Calculated properties

Compound; Space group; System; Method; Result
MgCu2SiS4; Pmn21; Ga substituting for Mg, 1 in 4; DD-r2SCANH; "computed HOMO-LUMO energy gap ΔEHL 1.148 eV; total spin magnetic moment of the cell 1 Bohr magnetons; maximum atom-resolved spin moment 0.266 Bohr magnetons"
MoVS3Se; Pmm2; -; DFT (LDA); average DOS within approximately ±0.4 eV of the Fermi level 0.545 states/eV per atom
TaMnFeSn; F-43m; (110) slab, 10.7 Å thick film; r2SCAN+rVV10; maximum atom-resolved spin moment 3.764 Bohr magnetons
ordered Mg0.5Hg0.5Te; P3m1; (11-20) slab, 6.9 Å thick film; TM; γ_surf 0.3 J/m2
Y5Ga2Sn; Fmmm; In substituting for Sn, 1 in 4; DFT-r2SCAN; "a 11.07 Å; b-axis lattice constant 11.07 Å; length of lattice vector c 13.98 Å; average distance from the impurity site to the 10 nearest atoms 3.314 Å; atomic volume change ΔΩ/Ω0 0.274 %"
SrGaTaO5; C2/c; -; DFT-PBEsol; heat of formation -2.8 eV per atom
AgZn2Ga; R3m; -; TM; "average DOS within approximately ±0.2 eV of the Fermi level 0.277 states/eV per atom; average vF 9.885 10⁵ m/s"
lanthanum tantalate (LaTaO4); I41/a; (101) slab, 14.6 Å thick film; rMS-RPBEl; electron affinity 0.8 eV